Formula, Space group, expt., Method, Formation energy [eV/atom]
tetragonal ScCo2B2, "I4/mmm, tetragonal", -, r²SCAN, -0.56
cubic Mg4RhAg3, "Im-3m, cubic", -, r²SCAN, -0.27
triclinic Sr7Cu16NbO24, "P1, triclinic", -, r2SCAN+U, -1.55
trigonal ZrSe2, "P-3m1, trigonal", -, HSE06+D3, -1.54
tetragonal Ir2ZrIn, "I4/mmm, tetragonal", -, r²SCAN, -0.73
Ir2Cu, P-3m1, -, r²SCAN, 0.06
BiPS4, Ibca, -, r2SCAN+rVV10, -0.39
stannite Cu2CdSnS4, "I-42m, tetragonal", -, r2SCANh, -0.56
tetragonal Ag2BeSiTe4, "I-4, tetragonal", -, HSEsol, -0.24
Zr5ZnSn3, P63/mcm, -, r²SCAN, -0.64
MgHg7Zn24Se32, Cm, -, HSEsol, -0.75
orthorhombic Y7In3N2, "Cmmm, orthorhombic", -, r2SCAN+rVV10, -1.08
CeNi2Si2, I4/mmm, -, r²SCAN, -0.81
monoclinic Cu8MnSn3Se4S8, "Cm, monoclinic", -, r²SCAN, -0.44
Li2HfO3, C2/c, "formation enthalpy -1774 kJ/mol (monoclinic, 298 K)", r²SCAN, -3.01
monoclinic YIrO4, "P21/c, monoclinic", -, r²SCAN, -2.00
La2NiTiO6, P21/c, -, r2SCAN+U, -3.25
tetragonal HfPd2, "I4/mmm, tetragonal", -, r²SCAN, -0.82
cubic GdRh3B, "Pm-3m, cubic", -, r²SCAN, -0.79
hexagonal SrNi2Al9, "P6/mmm, hexagonal", -, r²SCAN, -0.39
Fe2Al5, C2/m, "Fe2Al5 (Cmcm): formation enthalpy -178 kJ/mol (298 K, reaction of elemental powders, possibly incomplete, DSC reaction synthesis)", r²SCAN, -0.17
AgNiF3, Cmcm, -, r²SCAN, -1.83
triclinic In2O(PO4), "P-1, triclinic", -, r2SCAN+rVV10, -2.15
monoclinic Ag2ZnSiTe2Se2, "C2, monoclinic", -, r2SCAN+rVV10, -0.28
trigonal Ti3MoAl2, "P-3m1, trigonal", -, r²SCAN, -0.42
KGeTaO5, C2/c, -, HSE, -2.36
rhombohedral Ba2NiZn, "R3m, rhombohedral", -, r2SCAN+rVV10, -0.09
cubic HgGa2O4, "Fd-3m, cubic", -, r2SCAN+rVV10, -1.62
CdBe2S3, Fdd2, -, r2SCAN+rVV10, -1.03
tetragonal Bi2OSe2, "P4/nmm, tetragonal", -, HSE06+D3, -0.68
orthorhombic Ac2Ru, "Pnma, orthorhombic", -, r²SCAN, -0.21
monoclinic Te2O5, "P21, monoclinic", -, r²SCAN, -1.00